At the r2SCAN level, Cd on In's site at the P core of the 90° Shockley partial in InP (F-43m) (Burgers vector 1/6⟨112⟩, line along ⟨110⟩, glide plane (111), core structure: glide set, with the double-period reconstruction, one defect per 16.7 Å of line) shows a shortest interatomic distance to Cd at the core in charge state -1 of 2.58 Å, a Löwdin Q(Cd), core site, charge state -1 of 1.27 e, a lowest-energy site to core center distance (q = -1) of 1.1 Å and a percentage excess in Voronoi volume, in the pristine core, at its preferred site in charge state -1 of 4.4 %.
At the r2SCAN level, Cd on Ga's site at the Sb core of the 30° Shockley partial in GaSb (F-43m) (Burgers vector 1/6⟨112⟩, line along ⟨110⟩, glide plane (111), core structure: glide set, with its core atoms paired along the line, one defect per 17.3 Å of line) shows a shortest interatomic distance from Cd in the bulk crystal (charge state -1) of 2.75 Å and a net charge on the cadmium atom from Löwdin population analysis, for the bulk defect with total charge -1 of 1.20 e.